Calculated properties

Formula & System & Theory & Remark & 50 eV total electron ionisation (EI) cross-section [Å²] & 70 eV total electron ionisation (EI) cross-section [Å²] & 100 eV total electron ionisation (EI) cross-section [Å²] & 200 eV total electron ionisation (EI) cross-section [Å²] & 500 eV total electron ionisation (EI) cross-section [Å²] & 1000 eV total electron ionisation (EI) cross-section [Å²] \\
\hline
gaseous Mo(CO)4(NMe3) & name: tetracarbonyl(trimethylamine)molybdenum & binary-encounter-Bethe (BEB) theory on G0W0 levels//ωB97X-D3(BJ) & not checked against measurements & 28.0 & 30.2 & 29.9 & 24.5 & 14.7 & 9.03 \\
gaseous Ga(OiPr)2 & name: diisopropoxogallium & binary-encounter-Bethe (BEB) theory on G0W0 levels//ωB97X-D3(BJ) & not checked against measurements & 22.5 & 24.1 & 23.7 & 19.3 & 11.7 & 7.25 \\
gaseous Ir(EtCp)(CO) & name: carbonyl(ethylcyclopentadienyl)iridium & binary-encounter-Bethe (BEB) theory on G0W0 levels//ωB97X-D3(BJ) & not checked against measurements; a ground state's spin is unsure & 26.9 & 28.2 & 27.4 & 21.8 & 12.8 & 7.80 \\
gaseous Ru(MeCp)(dmpd) & name: (2,4-dimethylpentadienyl)(methylcyclopentadienyl)ruthenium & binary-encounter-Bethe (BEB) theory on G0W0 levels//ωB97X-D3(BJ) & not checked against measurements & 40.8 & 42.5 & 40.9 & 32.1 & 18.7 & 11.3 \\
gaseous Te(iPr) & name: isopropyltellurium & binary-encounter-Bethe (BEB) theory on G0W0 levels//ωB97X-D3(BJ) & not checked against measurements; a structure keeps a stray imaginary mode & 14.5 & 14.7 & 13.7 & 10.3 & 5.81 & 3.46 \\
gaseous ZrCp(NH2) & name: amido(cyclopentadienyl)zirconium & binary-encounter-Bethe (BEB) theory on G0W0 levels//ωB97X-D3(BJ) & not checked against measurements & 21.3 & 21.9 & 20.8 & 16.1 & 9.31 & 5.61 \\
gaseous Mo(NtBu)2(NH2) & name: amidobis(tert-butylimido)molybdenum & binary-encounter-Bethe (BEB) theory on G0W0 levels//ωB97X-D3(BJ) & not checked against measurements & 35.4 & 37.2 & 36.0 & 28.4 & 16.6 & 10.1 \\
gaseous OsMe3 & name: trimethylosmium & binary-encounter-Bethe (BEB) theory on G0W0 levels//ωB97X-D3(BJ) & not checked against measurements & 18.3 & 18.7 & 17.9 & 13.8 & 7.98 & 4.80 \\
gaseous SnH(NH2)2 & name: diamidohydridotin & binary-encounter-Bethe (BEB) theory on G0W0 levels//ωB97X-D3(BJ) & not checked against measurements & 10.3 & 10.6 & 10.1 & 7.75 & 4.44 & 2.66 \\
gaseous BCl2(NMe3) & name: dichloro(trimethylamine)boron & binary-encounter-Bethe (BEB) theory on G0W0 levels//ωB97X-D3(BJ) & not checked against measurements & 19.9 & 20.7 & 19.9 & 15.5 & 8.91 & 5.36 \\
gaseous Sb(OEt)2 & name: diethoxoantimony & binary-encounter-Bethe (BEB) theory on G0W0 levels//ωB97X-D3(BJ) & not checked against measurements & 18.9 & 20.0 & 19.4 & 15.4 & 9.06 & 5.49 \\
gaseous Ge(NH2) & name: amidogermanium & binary-encounter-Bethe (BEB) theory on G0W0 levels//ωB97X-D3(BJ) & not checked against measurements & 7.10 & 7.06 & 6.55 & 4.88 & 2.74 & 1.63 \\
gaseous RhCp(CO)2 & name: dicarbonyl(cyclopentadienyl)rhodium & binary-encounter-Bethe (BEB) theory on G0W0 levels//ωB97X-D3(BJ) & not checked against measurements & 22.4 & 24.0 & 23.7 & 19.4 & 11.7 & 7.14 \\
gaseous In(NH2)(NHtBu)2 & name: amidobis(tert-butylamido)indium & binary-encounter-Bethe (BEB) theory on Hartree-Fock orbitals with an ωB97M-V threshold & not checked against measurements & 29.6 & 31.8 & 31.3 & 25.3 & 15.1 & 9.20 \\
gaseous TaCl2Br & name: bromodichlorotantalum & binary-encounter-Bethe (BEB) theory on G0W0 levels//ωB97X-D3(BJ) & not checked against measurements; a ground state's spin is unsure & 15.8 & 16.2 & 15.3 & 11.6 & 6.61 & 3.95 \\
gaseous YH(NEtMe)2 & name: bis(ethylmethylamido)hydridoyttrium & binary-encounter-Bethe (BEB) theory on G0W0 levels//ωB97X-D3(BJ) & not checked against measurements & 28.1 & 29.3 & 28.2 & 22.1 & 12.8 & 7.72 \\
gaseous Ta(OH) & name: hydroxotantalum & binary-encounter-Bethe (BEB) theory on G0W0 levels//ωB97X-D3(BJ) & not checked against measurements & 9.43 & 9.31 & 8.68 & 6.61 & 3.82 & 2.30 \\
gaseous MnCp & name: (cyclopentadienyl)manganese & binary-encounter-Bethe (BEB) theory on G0W0 levels//ωB97X-D3(BJ) & not checked against measurements & 15.2 & 15.9 & 15.4 & 12.4 & 7.45 & 4.57 \\
gaseous Zr(NMe2)4 & name: tetrakis(dimethylamido)zirconium (TDMAZ) & binary-encounter-Bethe (BEB) theory on G0W0 levels//ωB97X-D3(BJ) & not checked against measurements & 39.2 & 41.2 & 39.9 & 31.4 & 18.3 & 11.1 \\
gaseous BMe(OH) & name: hydroxo(methyl)boron & binary-encounter-Bethe (BEB) theory on G0W0 levels//ωB97X-D3(BJ) & not checked against measurements & 6.69 & 7.14 & 7.00 & 5.62 & 3.33 & 2.03 \\
gaseous V(OMe)2 & name: dimethoxovanadium & binary-encounter-Bethe (BEB) theory on G0W0 levels//ωB97X-D3(BJ) & not checked against measurements & 13.2 & 14.3 & 14.2 & 11.8 & 7.20 & 4.44 \\
gaseous VMe2 & name: dimethylvanadium & binary-encounter-Bethe (BEB) theory on G0W0 levels//ωB97X-D3(BJ) & not checked against measurements & 11.4 & 11.8 & 11.5 & 9.13 & 5.41 & 3.30 \\
gaseous Ge(OEt) & name: ethoxogermanium & binary-encounter-Bethe (BEB) theory on G0W0 levels//ωB97X-D3(BJ) & not checked against measurements & 11.2 & 11.6 & 11.1 & 8.65 & 5.02 & 3.02 \\
gaseous Sn(dmae)2 & name: bis(2-dimethylaminoethoxo)tin & binary-encounter-Bethe (BEB) theory on G0W0 levels//ωB97X-D3(BJ) & not checked against measurements & 35.1 & 37.0 & 36.0 & 28.5 & 16.7 & 10.1 \\